When Tl2GeF4 [Fmm2] is calculated with r2SCAN, the E_hull is 96 meV/atom, the cohesive energy (E_coh) is 3.68 eV per atom, the theoretical density is 5.83 g/cm^3 and the SOC-corrected formation energy is -1.969 eV per atom.
When CsRbAt2O6 [Pm] is calculated with r2SCAN, the V_zz(Cs) is 1.79 ×10²¹ V/m², the (V_xx − V_yy)/V_zz at the Cs site is 0.01, the modulus of the cesium nuclear quadrupole coupling e²Qq/h is 0.149 MHz, the Cs NQR frequency ν_NQR (highest line) is 0.032 MHz, the V_zz(Rb) is -0.83 ×10²¹ V/m² and the (V_xx − V_yy)/V_zz at the Rb site is 1.
We ran r2SCAN on ScZr2Rh [P4mm] and found that its V_zz(Sc) is 0.48 ×10²¹ V/m², its (V_xx − V_yy)/V_zz at the Sc site is 0.00, its modulus of the scandium nuclear quadrupole coupling e²Qq/h is 2.55 MHz, its Sc NQR frequency ν_NQR (highest line) is 0.546 MHz, its V_zz(Rh) is -1.61 ×10²¹ V/m² and its (V_xx − V_yy)/V_zz at the Rh site is 0.00.
When YRhGa2 [Cmcm] is calculated with r2SCAN, the V/N is 18.1 Å³ per atom.